elpasolite caesium lithium yttrium chloride in Fm-3m by r2SCAN+rVV10, harmonic => phonon ω_max (r2SCAN+vdW) 308 cm⁻¹, r2SCAN+vdW most imaginary phonon frequency (negative, or 0 if there are no imaginary modes) 0 cm⁻¹, lowest Γ-point optical phonon wavenumber from vdW-corrected r2SCAN (negative values denote imaginary modes) 53 cm⁻¹, octahedral tilt mode frequency (dispersion-corrected r2SCAN, negative if imaginary) 52.6 cm⁻¹